Within r²SCAN+rVV10, a (001)-oriented SrRuO3/P4mm-BaTiO3/SrRuO3 heterostructure with SrO-terminated electrodes under short-circuit boundary conditions (17 cation planes thick, ending in TiO2, cubic perovskite SrRuO3 strained to fit the film, abrupt single-domain model, with Al in place of all the outermost cations at its top interface, polarized toward the top interface, reached by spontaneous reversal from the opposite polarity, planes counted from the interface that the polarization points away from) (remark: not checked against measurements) is found to have a local density of states at the Fermi energy in cation plane 13 of 0.00013 per eV per cation, a local density of states at the Fermi energy in cation plane 14 of 5.6e-05 per eV per cation, a local density of states at the Fermi energy in cation plane 15 of 0.0029 per eV per cation, a local density of states at the Fermi energy in cation plane 16 of 0.0032 per eV per cation and a local density of states at the Fermi energy in cation plane 17 of 0.0020 per eV per cation.

Within TASK on r²SCAN+rVV10 geometries, a w-Al0.67Sc0.33N(0001) capacitor with RuO2-terminated SrRuO3(001) electrodes under short-circuit boundary conditions (8 cation planes thick, ordered alloy with zigzag chains of the rarer cation, cubic perovskite SrRuO3 strained to fit the film, single domain) (remark: the same calculation in r2SCAN+rVV10 missed its lab check; the electrode is strained by up to 6.2%; an electrode reconstructed; an interface reacted; a band edge is near the Fermi level in r2SCAN+rVV10, so carriers may spill into the film; includes any change in the interface's bonding) is found to have a change in electron Schottky barrier height on polarization reversal (P away from minus toward the electrode) of 1.49 eV.

Mg-Si co-doped wurtzite AlN with 8.33% Mg and 8.33% Si on the cation sites ((0001) film, εxx = εyy = +2%, single SQS cell (Al40Mg4Si4N48)) was studied in r²SCAN+rVV10 (remark: not checked against measurements), where its a-axis lattice constant equals 3.171 Å and its lattice constant c equals 4.920 Å.

Within RPBE + Boltzmann transport with electron-phonon scattering, tetragonal ZrCd in P4/nmm (remark: the same calculation in r2SCAN missed its lab check on Hall coefficients for a constant mean free path) is found to have an ordinary RH at 295 K (H ∥ a, low-field limit, negative if electron-like) of 4.89 ×10⁻¹⁰ m³/C, a low-field ordinary RH (295 K, H ∥ c) of 1.02 ×10⁻¹⁰ m³/C, an ordinary ⟨RH⟩ (295 K, B → 0, orientation average) of 3.60 ×10⁻¹⁰ m³/C and a 295 K Hall mobility calculated from directional means (phonon scattering only) of 13 cm²/Vs.

The reaction Si3H8(g) → Si2H5* + SiH3* (dissociative adsorption; the two halves go to facing atoms of two dimer rows) at whichever two nearby dimer atoms give the lowest path (bare Ge and bare Ge) on clean Ge(001)-(2×1) (2.56 nm² simulation cell) was studied in r²SCAN+rVV10, where its distance between Si and Ge at the transition state, the shorter of two bonds the reaction forms equals 2.60 Å, its distance between Si and Ge at the transition state, the longer of two bonds the reaction forms equals 2.81 Å, its d(Si–Si) at the TS (bond cleaved) equals 2.63 Å and its lower bound on ν_imag at the transition state equals 160 cm^-1.

A surface Ni atom (bonded to H and 5 Si, and to Ge of the adsorbate; 0.2 Å above the adsorbate-free surface's top heavy atom) beside intact adsorbed GeH4 on bare, unpassivated NiSi(010) (space group No. 62, Pnma setting, b shortest) (areal coverage of 0.89 per square nanometer) was studied in RPBE ΔSCF on r²SCAN+rVV10 geometries (remark: its lab check passed, but had no case like this; the thin slab distorts; the surface is metastable, as it has a lower form; partly dissociated, with a bond stretched by over 18%; at best metastable, as a reacted form is lower), where its ΔBE(Ni 2p3/2) vs. the substrate peak equals -0.45 eV.

The reaction OH* + EtSH → SEt* + H2O (surface group's replacement) on hydroxylated α-cristobalite SiO2(101) with 4.9 single silanols per nm² (1.63 nm² simulation cell) was studied in transition-state theory on RPBE//r²SCAN+rVV10 (remark: not checked against measurements), where its lg(r/s⁻¹) per free surface site, gas → TS, 1 Torr, 100 °C equals -21.6, its lg(r/s⁻¹) per free surface site, gas → TS, 1 Torr, 200 °C equals -17.0, its lg(r/s⁻¹) per free surface site, gas → TS, 1 Torr, 300 °C equals -13.9 and its lg(r/s⁻¹) per free surface site, gas → TS, 1 Torr, 400 °C equals -11.7.

Within rev-vdW-DF2, O loss from CH3NC(CH3)(O)NCH3* to give Me-amd* + O* on the Ru(10-11) facet (Me-amd: N,N'-dimethylacetamidinate) is found to have a TS C···O distance (bond cleavage) of 1.77 Å, an absolute value of the transition-state imaginary frequency, frozen slab of 490 cm^-1, a net adsorbate charge at the transition state from Bader analysis of -1.15 e and a ZPE difference between transition state and initial state of -0.05 eV.

The etch step F2(g) → F (on a further Si and a further Si) + F (on a further Si), with the surface's Si-Si parted (the first reaction of F2 near the Si-Si back bond of (*Si)SiF3; once the site has reacted with 2 F2; Ge in place of one of the site's Si neighbours) on (2×1)-reconstructed Si(100) carrying one F on every dimer atom (in-plane supercell area: 1.18 nm2) was studied in transition-state theory on HSE06-D3(BJ)//r²SCAN+rVV10 (remark: r2SCAN+rVV10 missed its lab check on barriers; another bond may react more easily; the saddle may be that of another motion), where its log10 of the pseudo-first-order rate constant in s⁻¹ per free site, from the gas at 1 Torr and 25 °C equals 1.8, its log10 of the pseudo-first-order rate constant in s⁻¹ per free site, from the gas at 1 Torr and 250 °C equals 2.4 and its log10 of the pseudo-first-order rate constant in s⁻¹ per free site, from the gas at 1 Torr and 600 °C equals 2.8.

Within ωB97X-D3(BJ), gaseous Hf(NH2)3(NMe2) (name: triamido(dimethylamido)hafnium) is found to have a Hirshfeld charge of the hafnium atom of 0.75 e, a net Hirshfeld charge per NH₂ group of -0.19 e and a q_Hirshfeld(NMe2) of -0.15 e.

An O atom (bonded to 2 In and 1 Ga; 3.38 Å from the defect) at interstitial H (charge -1; as a hydroxyl; nearest metals Ga at 2.4 Å, In at 2.7 Å, In at 2.8 Å, Ga at 3.1 Å and Zn at 3.4 Å) in amorphous InGaZnO_x (In/Ga/Zn molar ratio 1/3/2) was studied in DFT (r2SCAN) (remark: not checked against measurements; a learned potential made the glass; metals trap two of the electrons, and in HSE06 such forms are almost never as stable as charge +1; without the cell's charged background, about 0.2 eV higher per unit of positive charge; with the core hole its sign may differ), where its initial-state O 1s core-level shift (CLS) from the mean O binding energy in the defect-free film equals -0.43 eV and its initial-state O 1s core-level binding energy shift relative to the same atom in the defect-free structure equals 0.14 eV.

Within DFT (r2SCAN), Mg-doped polar orthorhombic HfO2 (Pca2₁) with Mg on 3.12% of cation sites and charge-compensating vacancies on 1.56% of O sites ((111) film, εxx = εyy = 0%, single SQS cell (Hf31MgO63)) (remark: not checked against measurements) is found to have a computed band-gap energy (counting any defect levels) of 4.28 eV.

Within r²SCAN ΔSCF on r²SCAN+rVV10 geometries, a surface Hf atom (bonded to 3 O and 4 F, and to O of the adsorbate; 2.1 Å below the adsorbate-free surface's top heavy atom) beside intact adsorbed hexafluoroacetylacetone (enol) on fluorinated monoclinic HfO2(-111), with 18.3 F per nm² (coverage 0.76 per nm²) (remark: its lab check passed, but had no case like this; the surface is metastable, as it has a lower form; a bond of the surface opens; less sure for a transition metal in a compound) is found to have a ΔBE(Hf 4f7/2) vs. the substrate peak of 1.10 eV, a ΔBE_initial(Hf 4f7/2) vs. substrate peak of 0.91 eV and a ΔBE_final(Hf 4f7/2) vs. substrate peak of 0.19 eV.

An O atom (bonded to 1 In, 1 Ga and 1 Zn; 3.58 Å from the defect) at interstitial H (charge -1; as H on metal; nearest metals Ga at 1.6 Å, Ga at 2.1 Å, Zn at 2.9 Å, Ga at 3.2 Å and Ga at 3.2 Å) in amorphous InGaZnO_x (In/Ga/Zn molar ratio 2/1/2) was studied in DFT (r2SCAN) (remark: such values missed their lab check; a learned potential made the glass; usually not the lowest form at this charge), where its C_Q (e²qQ/h) of ¹⁷O equals 4.60 MHz and its EFG tensor asymmetry equals 0.36.

cubic Ta in Im-3m (under uniaxial compression along [110], all other stress components relaxed) was studied in DFT-PBEsol, where its compressive load per unit instantaneous area at 0.8% axial shortening equals 1.54 GPa, its compressive load per unit instantaneous area at 2% axial shortening equals 3.73 GPa, its compressive load per unit instantaneous area at 4% axial shortening equals 7.21 GPa, its compressive load per unit instantaneous area at 6% axial shortening equals 9.42 GPa, its compressive load per unit instantaneous area at 8% axial shortening equals 11.8 GPa and its compressive load per unit instantaneous area at 10% axial shortening equals 13.9 GPa.

Within optB88-vdW//rev-vdW-DF2, the β-Mo2N(001) surface reaction MoONCl3(ad) + H(ad) → MoONCl2(ad) + HCl(ad) (Mo/N termination) (remark: the same calculation in rev-vdW-DF2 missed its lab check; the saddle is mainly another motion than the bond's breaking) is found to have an activation energy relative to the separately adsorbed reactants of 2.16 eV.

A metal with a share of the trapped electrons at interstitial H (charge -1; with two electrons trapped on metals) in amorphous indium gallium oxide with an atomic In:Ga ratio of 1:2 was studied in r²SCAN ΔSCF (remark: not checked against measurements; a learned potential made the glass; some sites may ionize in a larger cell; most sites include a lasting rearrangement of the glass; most sites are probably less stable than at charge +1), where its 1-standard-deviation spread of the In 3d XPS chemical shift over the 12 sites at which that atom is indium equals 0.38 eV.

Within r²SCAN+rVV10, the etch step F2(g) → F (on a further Ge) + F (on a further Si), with the surface's Ge-Si parted (the first reaction of F2 near the Si-Ge back bond of (*Ge)SiF3; once the site has reacted with 2 F2) on Si0.5Ge0.5(100)-2×1 capped with one F per dimer atom (at a site where one Ge atom starts bonded to Si at 2.36, Ge at 2.43, Ge at 2.44, Ge at 2.45 Å, 1.22 nm² cell) (remark: this method missed its lab check on barriers; another bond may react more easily; one random arrangement of the alloy; the saddle may be that of another motion) is found to have a reaction barrier with respect to the adsorbed reactant of 0.06 eV, an ETS relative to the separated reactants of -0.10 eV, a reverse barrier of 7.57 eV and an overall barrier (largest rise from any state to a later one) of 0.06 eV.

Within r²SCAN+rVV10, the reaction N-H* + MoO2Cl2 → N-MoO2Cl* + HCl at a full inhibitor layer of benzoic acid (bound by PhCOOH + NH2* → C7H5O2* + NH3; 4.3 per nm²), less one molecule per cell, on amorphous Si3N4 with 4.3 NH2 and 4.3 NH per nm² (1.16 nm² cell) (remark: not checked against measurements; its edge-sharing tetrahedra may be unusually reactive; one patch of a glass that a learned potential made; the slab has a lower form) is found to have an adsorbed-product state energy with respect to the isolated reactants of 0.27 eV and a ΔEr for non-interacting reactants going to non-interacting products of 0.13 eV.

Within TASK on r²SCAN geometries, the (0001) I2 intrinsic stacking fault in hexagonal InN in P63mc (compressed by 3% perpendicular to the plane, with the work term for that constant stress included, periodic images 50 Å apart) (remark: not checked against measurements) is found to have a computed band gap of the perfect crystal of 0.719 eV.

Within HISS, a N-site vacancy (V_N) in GaN (spin magnetic moments of 0 and 1 μB in charge states +1 and 0, respectively) is found to have a mass-weighted displacement ΔQ between charge states +1 and 0 of 3.00 amu^½ Å and a ΔR_max between charge states +1 and 0 of 0.17 Å.

Within r²SCAN+rVV10, Ti(OEt)4 adsorbed on hydroxylated α-Al2O3(0001), with 15.3 bridging OH per nm² (molecularly adsorbed at 0.73 per nm²) (remark: not checked against measurements; counts from the monomer, though the vapour can be largely dimers) is found to have an Ead (negative values indicate attraction to the surface) of -1.61 eV.

Within ωB97M-V//ωB97X-D3(BJ), gaseous TiCp⁺ (triplet, cation of: (cyclopentadienyl)titanium) (remark: the singlet is spin-contaminated, so the true gap is probably about twice this) is found to have an electronic energy of the singlet state with respect to the triplet state of 0.38 eV.

the reaction Ti(CH3CH(CH3)O)4* → Ti(CH3CH(CH3)O)3(CH3C(CH3)O)* + H* on Si-terminated C54-TiSi2(111) was studied in r²SCAN+rVV10//rev-vdW-DF2 (remark: the same calculation in rev-vdW-DF2 missed its lab check; DFT didn't follow the whole path), where its transition-state energy relative to the adsorbed reactant equals 1.13 eV and its apparent activation energy relative to the gas-phase reactant equals -0.87 eV.

Within r²SCAN + Boltzmann transport with a constant relaxation time, hexagonal YMgIn in P-62m (r2SCAN-optimized geometry) (remark: this method missed its lab check on Hall coefficients for a constant mean free path; the mean Hall coefficient's sign depends on the scattering that is assumed; so anisotropic that a polycrystal's value can lie far from the mean) is found to have an ordinary RH at 295 K (H ∥ a, low-field limit, negative if electron-like) of -10.5 ×10⁻¹⁰ m³/C, a low-field ordinary RH (295 K, H ∥ c) of 120 ×10⁻¹⁰ m³/C and an ordinary ⟨RH⟩ (295 K, B → 0, orientation average) of 32.9 ×10⁻¹⁰ m³/C.

Within scalar-relativistic LDA, a free pair of neutral silicon and titanium atoms (CM-frame energies, classical scattering off the repulsive wall of the lowest electronic state found) (remark: not checked against measurements) is found to have a σMT(E = 100 eV) of 3.10 Å², a σMT(E = 300 eV) of 1.81 Å², a σMT(E = 1000 eV) of 0.802 Å² and a σMT(E = 3000 eV) of 0.357 Å².

Within hybrid DFT (HSE06), a Mn-on-In substitution (Mn_In) in bixbyite In2O3 (most stable geometry for each charge state) (remark: the supercell may bias an open shell's anisotropy; its two charges lie on unlike sites or axes; not checked against measurements) is found to have a (+1/0) charge transition level above the VBM at -1.5% hydrostatic volume change of 1.943 eV, a (+1/0) charge transition level above the VBM at +1.5% hydrostatic volume change of 1.790 eV, an Ev-referenced +1/0 charge-state transition energy at -2% biaxial strain in the (001) plane, most favourable orientation of 1.918 eV, an Ev-referenced +1/0 charge-state transition energy at +2% biaxial strain in the (001) plane, most favourable orientation of 1.699 eV, a (+1/0) charge transition level above the VBM at -1% strain under uniaxial stress along [110], most favorable defect orientation of 1.844 eV and a (+1/0) charge transition level above the VBM at +1% strain under uniaxial stress along [110], most favorable defect orientation of 1.814 eV.

Within optB88-vdW//rev-vdW-DF2, AlH3Cl* → AlH3* + Cl* on Al/Ir-terminated IrAl(110) (remark: the same calculation in rev-vdW-DF2 missed its lab check; a bond is so stretched that an adsorbate may be little more than its pieces) is found to have a transition-state energy relative to the adsorbed reactant of 0.77 eV.

The vacancy–Si complex (V_Zn–Si_Zn) in ZnO (charge +2, spin 1, about Cs symmetry, nucleus: O with 3 Zn at 2.00 to 2.01 Å, with the most spin, mean of 2 alike) was studied in hybrid DFT (HSE06), where its p-projected spin magnetization within the atom's PAW sphere equals 0.683 electrons.

Within PBE0-D3(BJ)/SMD//B3LYP-D4, aqueous-phase Si–H bond scission by H2O with H3PO4 assistance in the Si model cluster SiH(SiH3)2-H (extra explicit H2O: 3, etchant: 1 mol/L, pathway: direct, no adduct) (remark: this method missed its lab check) is found to have a ΔG‡ at 25 °C (maximum rise in G from the reactants or any prior minimum) of 122.1 kJ/mol and a base-10 logarithm of the per-bond Eyring rate in s⁻¹ at 25 °C and an etchant concentration of 1 mol L⁻¹ of -8.6.

Within r²SCAN+rVV10, an unsupported (101) nanosheet comprising 8 cationic layers of orthorhombic Pca21-Hf0.5Zr0.5O2 (c-axis polarization, alternating hafnium and zirconium planes, uptake of 3 H2O per face, negative face gaining 1 H⁺ from the positive face, both per 37 Å² cell) (remark: not checked against measurements) is found to have a cation sublattice layer spacing L1–L2 (L1 at the positive face of the polarization P) of 1.641 Å, a cation sublattice layer spacing L2–L3 (L1 at the positive face of the polarization P) of 1.907 Å, a cation sublattice layer spacing L3–L4 (L1 at the positive face of the polarization P) of 1.780 Å, a cation sublattice layer spacing L4–L5 (L1 at the positive face of the polarization P) of 1.828 Å, a cation sublattice layer spacing L5–L6 (L1 at the positive face of the polarization P) of 1.804 Å and a cation sublattice layer spacing L6–L7 (L1 at the positive face of the polarization P) of 1.841 Å.

a freestanding (101)-oriented tetragonal ZrO2 (P42/nmc) thin film with a thickness of 5 cation layers (hkl in the 3.6 × 3.6 × 5.2 Å cell setting, 3 HCl/45 Å² adsorbed on each face) was studied in PBEsol on r²SCAN+rVV10 geometries (remark: not checked against measurements; sensitive to the arrangement of H), where its vacuum-level difference ΔE_vac between the two sides (absolute value) equals 0.00 eV.